Calculations on a SiCl2 surface species on ScSi(010) with Sc and Si in the topmost layer (axis lengths c < a < b) with rev-vdW-DF2 yield a shortest Cl–Sc bond length between adsorbate and surface of 2.69 Å, a nearest-neighbor distance from adsorbate Si to surface Si of 2.42 Å, a shortest Si–Sc bond length between adsorbate and surface of 3.16 Å and an intramolecular Cl–Si bond length of the adsorbed species of 2.56 Å.